Computed values

RPBE predicts that Al substituting for Co at the coincidence interface of Si-terminated CoSi2(111) with bcc Ta(110) (one solute atom per 1.22 nm², matched at 5:8 surface cells, rotated by 24.7°, Ta strained by 0.5% and -1.5%) (remark: the same calculation in r2SCAN missed its lab check; an idealized interface, with no sites tried inside the Ta; the conductor would break within itself first) has a Δ(2γ_int) per solute atom in the Rice-Wang model, solute on the Ta fracture surface (negative = embrittling) of -0.02 eV.

DFT-r2SCAN predicts that an O atom (bonded to 3 Ga; 3.27 Å from the defect) at an O vacancy holding one H (charge -1; as H on metal; the missing O was bonded to 1 In, 1 Ga and 1 Zn; nearest metals Zn at 1.5 Å, Ga at 1.8 Å, In at 2.0 Å, Ga at 2.7 Å and Zn at 3.5 Å) in a-In–Ga–Zn–O with cation ratio In:Ga:Zn = 2:1:1 (remark: not checked against measurements; a learned potential made the glass; the structure isn't a minimum in HSE06; it may ionize in a larger cell; metals trap two of the electrons, and in HSE06 such forms are almost never as stable as charge +1; without the cell's charged background, about 0.2 eV higher per unit of positive charge; with the core hole its sign may differ) has an initial-state ΔBE(O 1s) vs. the O mean in the defect-free film of 0.13 eV and an initial-state chemical shift of the O 1s XPS binding energy from the same atom's defect-free value of -0.26 eV.

DFT-r2SCAN gives V_O with added H near the a-HfO2/a-Al2O3 interface (1.9 Å into the amorphous Al2O3 from interface 1) (remark: one site in one model; not checked against measurements) a hydrogen binding energy (positive when bound, relative to the free atom) for a charge-conserving reaction at q = +1 of 3.95 eV and an E_bind of H (isolated-atom reference, positive = stable against loss of the atom), EF at the amorphous HfO2 CBM of 2.30 eV.

r²SCAN on HSE06 geometries predicts that the complex formed by an aluminum atom occupying a silicon lattice site and an yttrium atom occupying a hafnium lattice site in hafnon (hafnium silicate) (charge -1, spin 1/2, about Cs symmetry, nucleus: Si with 4 O at 1.62 to 1.63 Å, 3.49 Å from the atom with the most spin, mean of 2 alike) (remark: the isotropic part lacks core polarization) has a Si-29 contact hyperfine constant of 1.73 MHz and an anisotropic HF interaction constant b for ²⁹Si (defined by A∥ = a + 2b) of -0.29 MHz.

HISS predicts that interstitial O close to the interface of Al2O3 on the Ga-terminated (001) surface of GaAs (2.4 Å into the GaAs from interface 2, the lower cation-terminated (001) face of GaAs against Al2O3, bonded to 1 As + 1 Ga at charge 0, bonded to 4 Ga at charge -2) (remark: one site in one model; shallow levels aren't counted) has a stable charge from the valence band maximum to the conduction band minimum of GaAs of 0.00 e.

PBEsol on HSE06 geometries gives As on Ga's site next to Sn on Ga's site in zinc-blende GaAs [F-43m] (charge 0, spin 1/2, about Cs symmetry, nucleus: As with 3 As at 2.51 Å, part of the defect and with the most spin) (remark: the isotropic part lacks core polarization; in a test radical the isotropic part was over 25% off the all-electron value) an A_iso(⁷⁵As) of 719 MHz and an axial hyperfine interaction parameter b for ⁷⁵As (where A∥ = a + 2b) of 105 MHz.

PBEsol on HSE06 geometries gives Hf on Si's site next to S on O's site in alpha-quartz SiO2 [P3221] (charge +3, spin 1/2, about C1 symmetry, nucleus: Hf with 6 O at 1.89 to 2.56 Å, part of the defect, 3.84 Å from the atom with the most spin) (remark: the isotropic part lacks core polarization) a ¹⁷⁷Hf isotropic hyperfine parameter a_iso of -0.86 MHz and an axial part (A∥ − A_iso)/2 of the ¹⁷⁷Hf hyperfine tensor of 0.26 MHz.

DFT-r2SCAN gives an O atom (bonded to 1 Ga and 3 Zn; 2.77 Å from the defect) at interstitial H (charge -1; as H on metal; nearest metals Zn at 1.7 Å, Zn at 1.8 Å, Zn at 2.3 Å, Zn at 2.4 Å and Zn at 2.7 Å) in amorphous gallium zinc oxide with an atomic Ga:Zn ratio of 1:1 (remark: not checked against measurements; a learned potential made the glass; usually not the lowest form at this charge; includes a lasting rearrangement of the glass; without the cell's charged background, about 0.2 eV higher per unit of positive charge; with the core hole its sign may differ) an initial-state ΔBE(O 1s) vs. the O mean in the defect-free film of 0.49 eV and an initial-state chemical shift of the O 1s XPS binding energy from the same atom's defect-free value of -0.43 eV.

LDA on r²SCAN+rVV10 geometries predicts that a Pca2_1 Hf0.5Zr0.5O2 (101) slab in vacuum (8 cation layers) (polar axis c, Hf and Zr in alternate planes, 1×2 cell, with 1 × (O²⁻ added on the positive face and O²⁻ taken off on the negative face) per 74 Å² cell) (remark: not checked against measurements; the bare film is only metastable) has a total-energy difference from the pristine slab per charge pair introduced at the surfaces (negative = stabilizing) of -1.011 eV.

transition-state theory with Eckart tunneling on r²SCAN-D4//ωB97X-D3(BJ) gives the gas-phase abstraction RhCl3 + GeH3 → RhCl2 + GeH3Cl (remark: not checked against measurements; in ωB97M-V at 300 °C it's limited by collisions, so only an upper bound; a ground state's spin is unsure; needs a change of spin, so may be far slower; overstated, as the saddle lies below the reactants) a base-10 logarithm of the bimolecular rate constant (cm³ molecule⁻¹ s⁻¹) on the doublet potential energy surface at 100 °C in the high-pressure limit of -9.5, a base-10 logarithm of the bimolecular rate constant (cm³ molecule⁻¹ s⁻¹) on the doublet potential energy surface at 200 °C in the high-pressure limit of -9.5, a base-10 logarithm of the bimolecular rate constant (cm³ molecule⁻¹ s⁻¹) on the doublet potential energy surface at 300 °C in the high-pressure limit of -9.4 and a base-10 logarithm of the bimolecular rate constant (cm³ molecule⁻¹ s⁻¹) on the doublet potential energy surface at 400 °C in the high-pressure limit of -9.4.

rev-vdW-DF2 gives SiH3N(C(CH3)(NCH(CH3)2))(CH(CH3)2)(a) → SiH2N(C(CH3)(NCH(CH3)2))(CH(CH3)2)(a) + H(a) over NiSi(010) (Ni/Si-terminated, axes b < a < c) (remark: not checked against measurements; a lower, chelated state may have been missed) an energy change of the surface reaction, each species adsorbed on its own of -0.75 eV.

r²SCAN+rVV10 predicts that polar orthorhombic (Pca21) ZrO2 with Ge on 3.12% of the cation sites and Sn on 3.12% of the cation sites (stress-free, one quasi-random Zr30GeSnO64 cell, uniform polarization reversal with oxygen crossing the cation planes, through Pbcm) (remark: not checked against measurements) has a transition-state energy for polarization switching, relative to the initial polar state of 135.4 meV per formula unit, a reaction energy of polarization switching, E_final − E_initial, without dopant rearrangement of 1.0 meV per formula unit and a half the switched polarization along c of 72.6 μC cm⁻².

DFT-PBEsol gives cubic ZrN (zirconium nitride) [Fm-3m] (in uniaxial strain normal to (100), lateral lattice held) a tensile stress (true) at 1.2% extension of 6.38 GPa, a tensile stress (true) at 3% extension of 14.4 GPa, a tensile stress (true) at 6% extension of 24.5 GPa and a tensile stress (true) at 9% extension of 30.9 GPa.

ωB97M-V/SMD//B3LYP-D4 with no outer waters predicts that the uncharged aqueous species [Zr(C5H8NO2)(OH)3(H2O)] (distorted octahedral, singlet, ligand bound by 1 amine N and 1 carboxyl O; ligand, in any protonation state: L-prolinate) has a highest occupied molecular orbital (HOMO) energy of -10.012 eV, a LUMO energy (may be a diffuse state) of 0.645 eV, a continuum solvation energy of -173.6 kJ mol⁻¹ and an electric dipole moment of 13.26 D.

rev-vdW-DF2 predicts that the formation of HCO* and OH* from HCOOH* on molybdenum (321) precovered with CO at an areal density of 9.0 × 10¹⁴ cm⁻² (1.11 nm² cell) (remark: this method missed its lab check on clean surfaces' barriers; the layer rearranges into a higher form than its reference, and a lower one may exist; the layer has a lower arrangement that the search missed; the barrier may be too high, as the path starts above the reactants' lowest state; the search may have missed a lower arrangement of the layer) has a transition-state energy relative to the separately adsorbed products of 1.63 eV.

r²SCAN molecular dynamics predicts that the N primary knock-on atom (PKA) in Si3N4 (silicon nitride) (β-Si3N4 structure, on a threefold axis, bonded to 3 Si, 182-atom cell at 0 K, kicked about 3° off [10-10], 6° from pointing at a bonded neighbour, on a line that passes 0.2 Å from the Si atom 1.7 Å ahead) (remark: not checked against measurements; from the kinematics of one head-on collision with a free atom) has a kinematic threshold energy Eth of incident H ions for any lasting lattice damage of 179 eV, a kinematic threshold energy Eth of incident He ions for any lasting lattice damage of 64.8 eV, a kinematic threshold energy Eth of incident B ions for any lasting lattice damage of 45.6 eV, a kinematic threshold energy Eth of incident F ions for any lasting lattice damage of 45.8 eV, a kinematic threshold energy Eth of incident Ar ions for any lasting lattice damage of 58.3 eV and a kinematic threshold energy Eth of incident As ions for any lasting lattice damage of 84.4 eV.